crystal; space group; system; functional; remark; result
H-elimination step cyclo[CH₂CH₂CH₂CHCH]* → cyclo[CH₂CH₂CHCHCH]* + H* on an Ru(0001) slab; -; -; optB88-vdW//rev-vdW-DF2; the same calculation in rev-vdW-DF2 missed its lab check; "activation energy (Ea) relative to the adsorbed reactant state 0.29 eV; transition-state energy relative to the gas-phase reactant -1.11 eV"
cyclo[C(CH2CH3)(SiH3)CHCHCHCH] adsorbed on Ni-terminated δ-Ni2Si(100) (axes b < a < c); -; -; detailed balance with unit sticking on RPBE//rev-vdW-DF2; the same calculation in rev-vdW-DF2 missed its lab check on binding energies; "log10 k_des(200 °C) in s⁻¹ 4.6; log10 k_des(300 °C) in s⁻¹ 7.3; log10 k_des(400 °C) in s⁻¹ 9.1"
monoclinic zirconia; P2₁/c; C substitutional on O, Wyckoff position 4e, coordinated by 3 Zr and 1 O at 2.21 Å on average, chemical potentials chosen to minimize the formation energy, μ_C = 0 eV and μ_O = -4.62 eV referenced to the elements; r²SCAN with HSE06 band edges; not checked against measurements; "defect formation energy of the +3 charge state for EF at the valence band edge -4.49 eV; defect formation energy of the +1 charge state for EF at the valence band edge 1.30 eV; defect formation energy of the -1 charge state for EF at the valence band edge 7.54 eV; defect formation energy of the -2 charge state for EF at the valence band edge 10.88 eV"
amorphous InGaZnO₄ with a low mass density of 4.75 g cm⁻³; -; "Zn atom (bonded to 4 O and 1 H; to 5 O without the defect; 1.74 Å from the defect) at an O vacancy holding one H (charge -1; as H on metal; the missing O was bonded to 1 In, 1 Ga and 2 Zn; nearest metals Zn at 1.7 Å, Ga at 2.0 Å, Zn at 2.3 Å, In at 2.5 Å and Zn at 3.2 Å)"; r²SCAN; "such values missed their lab check; a learned potential made the glass; it may ionize in a larger cell; metals trap two of the electrons, and in HSE06 such forms are almost never as stable as charge +1"; "electric quadrupole interaction constant C_Q(⁶⁷Zn) 13.3 MHz; EFG asymmetry parameter η 0.70"
OH⁻ formation from gaseous TeO₂(OH) by electron-induced ion-pair dissociation, leaving TeO₂⁺; -; -; PBE0-D3(BJ)//ωB97X-D3(BJ); not checked against measurements; thermochemical threshold at 0 K 10.74 eV
gas-phase reaction FeCp2 + NH3 → FeCp(NH2) + CpH; -; -; ωB97M(2)//PBE0-D3(BJ); "not checked against measurements; far from the other functionals"; enthalpy of reaction at 298 K 360.9 kJ mol⁻¹
Te-for-W substitution in a freestanding 2H-phase WTe₂ monolayer; -; -; r²SCAN+rVV10; not checked against measurements; formation energy when neutral (from solid Te and bcc W) 3.43 eV
transition state for the gas-phase protolysis reaction WOCl₄ + CH₃OH → WO(CH₃O)Cl₃ + HCl; -; singlet reaction channel; ωB97X-D3(BJ); -; "interatomic distance R(W-Cl) of the cleaving bond 2.75 Å; breaking-bond W-Cl MBO 0.43; interatomic distance R(H-O) of the cleaving bond 1.27 Å; breaking-bond H-O MBO 0.34; bond-forming W···O distance 2.00 Å; Mayer bond order of the forming W-O bond 0.75"
bulk ZrF4; C2/c; etch reaction ZrF4(s) + 4 HI(g) → ZrI4(g) + 4 HF(g); r²SCAN+rVV10; -; overall ΔE per removed atom 3.73 eV
Mo(321) with adsorbed BF; -; -; RPBE//rev-vdW-DF2; the same calculation in rev-vdW-DF2 missed its lab check; ΔE_form with BH₃, HF and H₂ gases as the energy reference -2.35 eV
AlH(CH₃)F(a) → AlH(CH₃)(a) + F(a) on the Al-terminated (100) face of RuAl; -; -; rev-vdW-DF2; this method puts whole depositions too far uphill; reaction energy with each species adsorbed separately 0.79 eV
an isolated pair of neutral K and Sn atoms; -; lowest electronic state found, positive if the Sn end is positive; scalar-relativistic r²SCAN; -; "dipole moment μ at an interatomic distance of 0.6 Å -2.62 D; dipole moment μ at an interatomic distance of 0.7 Å -2.16 D; dipole moment μ at an interatomic distance of 0.8 Å -1.71 D; dipole moment μ at an interatomic distance of 0.9 Å -2.04 D; dipole moment μ at an interatomic distance of 1 Å -4.95 D; dipole moment μ at an interatomic distance of 1.1 Å -5.81 D"